AlZr7N8 in Fm-3m was studied in r²SCAN, where its D_calc equals 6.92 g cm⁻³, its energy relative to the most stable decomposition products equals 132 meV atom⁻¹, its cohesive energy of the solid equals 6.89 eV atom⁻¹ and its electronic DOS g(E_F) equals 0.29 per eV per atom.
LaAsSe in Pnma was studied in r²SCAN, where its D_calc equals 6.27 g cm⁻³, its energy relative to the most stable decomposition products equals 15 meV atom⁻¹, its cohesive energy of the solid equals 4.89 eV atom⁻¹ and its electronic DOS g(E_F) equals 0.00 per eV per atom.
Hf4CN in I41md was studied in r²SCAN, where its D_calc equals 12.95 g cm⁻³, its energy relative to the most stable decomposition products equals 38 meV atom⁻¹, its cohesive energy of the solid equals 7.35 eV atom⁻¹ and its electronic DOS g(E_F) equals 0.42 per eV per atom.
GaZn2Ca in Pnma was studied in r²SCAN, where its D_calc equals 5.32 g cm⁻³, its energy relative to the most stable decomposition products equals 26 meV atom⁻¹, its cohesive energy of the solid equals 2.35 eV atom⁻¹ and its electronic DOS g(E_F) equals 0.30 per eV per atom.
Within r²SCAN, Ho3Tl5 in Cmcm is found to have a D_calc of 12.05 g cm⁻³, an energy relative to the most stable decomposition products of -10 meV atom⁻¹ and an electronic DOS g(E_F) of 0.48 per eV per atom.
GaSc2Te in P63/mmc was studied in r2SCAN+rVV10, where its D_calc equals 5.07 g cm⁻³, its energy relative to the most stable decomposition products equals 183 meV atom⁻¹, its cohesive energy of the solid equals 4.35 eV atom⁻¹ and its electronic DOS g(E_F) equals 0.52 per eV per atom.
Within r²SCAN, PdCsAs in P21/c is found to have a D_calc of 5.69 g cm⁻³, an energy relative to the most stable decomposition products of 11 meV atom⁻¹, a cohesive energy of the solid of 3.10 eV atom⁻¹ and an electronic DOS g(E_F) of 0.23 per eV per atom.
Within r²SCAN, Ag3NSeO3 in R3c is found to have a D_calc of 6.46 g cm⁻³, an energy relative to the most stable decomposition products of 327 meV atom⁻¹ and a cohesive energy of the solid of 3.15 eV atom⁻¹.
GaGd3O in Pnma was studied in r²SCAN, where its D_calc equals 8.46 g cm⁻³, its energy relative to the most stable decomposition products equals -4 meV atom⁻¹, its cohesive energy of the solid equals 5.09 eV atom⁻¹ and its electronic DOS g(E_F) equals 0.29 per eV per atom.
Within r²SCAN, HfMg2O4 in C2/m is found to have a D_calc of 5.42 g cm⁻³ and a cohesive energy of the solid of 6.26 eV atom⁻¹.
TiZrAs in I4/mmm was studied in r2SCAN+rVV10, where its D_calc equals 6.75 g cm⁻³, its energy relative to the most stable decomposition products equals -88 meV atom⁻¹, its cohesive energy of the solid equals 5.78 eV atom⁻¹ and its electronic DOS g(E_F) equals 0.46 per eV per atom.
Measurements on NiRhAs (P4/nmm) find a density of 10.19 g/cm³ (zaccariniite, Cu2Sb type, calculated from X-ray cell). Within r²SCAN, NiRhAs in P4/nmm is found to have a D_calc of 9.98 g cm⁻³, an energy relative to the most stable decomposition products of -40 meV atom⁻¹ and an electronic DOS g(E_F) of 0.14 per eV per atom.
Within r²SCAN, GaIrTh in P-62m is found to have a D_calc of 13.31 g cm⁻³, an energy relative to the most stable decomposition products of -56 meV atom⁻¹, a cohesive energy of the solid of 6.29 eV atom⁻¹ and an electronic DOS g(E_F) of 0.57 per eV per atom.
Within r²SCAN, Pd5Hg3 in Cmmm is found to have a D_calc of 13.97 g cm⁻³, an energy relative to the most stable decomposition products of -5 meV atom⁻¹, a cohesive energy of the solid of 2.95 eV atom⁻¹ and an electronic DOS g(E_F) of 0.29 per eV per atom.
FeBa2O4 in P21/c was studied in r²SCAN, where its D_calc equals 5.54 g cm⁻³, its energy relative to the most stable decomposition products equals 13 meV atom⁻¹ and its cohesive energy of the solid equals 5.31 eV atom⁻¹.
Experiment gives Ba3V2O8 (R-3m) a density of 5.14 g/cm³. Ba3V2O8 in R-3m was studied in r2SCAN+rVV10, where its D_calc equals 5.24 g cm⁻³, its energy relative to the most stable decomposition products equals -151 meV atom⁻¹ and its cohesive energy of the solid equals 6.21 eV atom⁻¹.
Within r²SCAN, Sn3O4 in P21/c is found to have a D_calc of 5.94 g cm⁻³, an energy relative to the most stable decomposition products of 15 meV atom⁻¹ and a cohesive energy of the solid of 4.61 eV atom⁻¹.
Within r²SCAN, Ba3U2N6 in I4/mmm is found to have a D_calc of 7.75 g cm⁻³, an energy relative to the most stable decomposition products of 39 meV atom⁻¹ and a cohesive energy of the solid of 5.39 eV atom⁻¹.
Within r2SCAN+rVV10, ordered Mg0.5Hg0.5O in R-3m is found to have a D_calc of 8.12 g cm⁻³, an energy relative to the most stable decomposition products of 1 meV atom⁻¹ and a cohesive energy of the solid of 3.80 eV atom⁻¹.
Within r²SCAN, Ca3SbN in Pm-3m is found to have a D_calc of 3.74 g cm⁻³, an energy relative to the most stable decomposition products of -130 meV atom⁻¹ and a cohesive energy of the solid of 4.02 eV atom⁻¹.
MoLa2O6 in I-42m was studied in r²SCAN, where its D_calc equals 5.23 g cm⁻³, its energy relative to the most stable decomposition products equals 84 meV atom⁻¹ and its cohesive energy of the solid equals 6.49 eV atom⁻¹.
In the lab, Ba3P2O8 (R-3m) shows a density of 5.25 g/cm³. mazorite (Ba3P2O8) was studied in r²SCAN, where its D_calc equals 5.22 g cm⁻³, its energy relative to the most stable decomposition products equals -143 meV atom⁻¹ and its cohesive energy of the solid equals 5.87 eV atom⁻¹.
Experimentally, Al0.50Y3(Si0.50Al0.50)S7 (alloy, hexagonal, P63) has a density of 3.712 g/cm³ (single crystal, calculated from X-ray cell). Y6Al2SiS14 in P3 was studied in r²SCAN, where its D_calc equals 3.66 g cm⁻³, its energy relative to the most stable decomposition products equals 5 meV atom⁻¹ and its cohesive energy of the solid equals 5.34 eV atom⁻¹.
Within HSEsol, Nb7CoBa8O28 in Cm is found to have a D_calc of 4.35 g cm⁻³ and an energy relative to the most stable decomposition products of 161 meV atom⁻¹.
TiSb2 in I4/mcm was studied in r2SCAN+rVV10, where its D_calc equals 7.53 g cm⁻³, its energy relative to the most stable decomposition products equals -50 meV atom⁻¹, its cohesive energy of the solid equals 3.95 eV atom⁻¹ and its electronic DOS g(E_F) equals 0.18 per eV per atom.
Within r²SCAN, Al6Cu6Y in Immm is found to have a D_calc of 5.66 g cm⁻³, an energy relative to the most stable decomposition products of 4 meV atom⁻¹, a cohesive energy of the solid of 4.16 eV atom⁻¹ and an electronic DOS g(E_F) of 0.23 per eV per atom.
Within r²SCAN, ZrCaN2 in R-3m is found to have a D_calc of 4.98 g cm⁻³, an energy relative to the most stable decomposition products of -158 meV atom⁻¹ and a cohesive energy of the solid of 6.10 eV atom⁻¹.
Within r2SCAN+rVV10, Zn5TeSe4 in I-4 is found to have a D_calc of 5.45 g cm⁻³, an energy relative to the most stable decomposition products of 10 meV atom⁻¹ and a cohesive energy of the solid of 2.93 eV atom⁻¹.
When PbAs2O4 (phase not stated) is measured, the density is 5.85 g/cm³ (298 K). Within r²SCAN, PbAs2O4 in P21/c is found to have a D_calc of 5.73 g cm⁻³, an energy relative to the most stable decomposition products of -18 meV atom⁻¹ and a cohesive energy of the solid of 4.19 eV atom⁻¹.
Within r²SCAN, AlNi7Ca2P3 in I-4m2 is found to have a D_calc of 5.70 g cm⁻³, an energy relative to the most stable decomposition products of 12 meV atom⁻¹, a cohesive energy of the solid of 4.64 eV atom⁻¹ and an electronic DOS g(E_F) of 0.48 per eV per atom.
In5Ge in Cmmm was studied in r2SCAN+rVV10, where its D_calc equals 7.19 g cm⁻³, its energy relative to the most stable decomposition products equals 98 meV atom⁻¹, its cohesive energy of the solid equals 2.78 eV atom⁻¹ and its electronic DOS g(E_F) equals 0.43 per eV per atom.
Within r²SCAN, V16YLu15O64 in I-4m2 is found to have a D_calc of 6.16 g cm⁻³, an energy relative to the most stable decomposition products of 0 meV atom⁻¹ and a cohesive energy of the solid of 6.64 eV atom⁻¹.